First-principles data

Compound  System  Theory  Remark  Molecular adsorption energy (negative if bound) [eV]
amorphous SiO₂ after drying, with exposed, strained Si and a free OH coverage of 1.4 per nm²  (dimethylamino)trimethylsilane adsorbed, 1.45 nm² cell  ωB97M-V//r²SCAN+rVV10  not checked against measurements; one patch of a glass that a learned potential made; the slab has a lower form  -1.93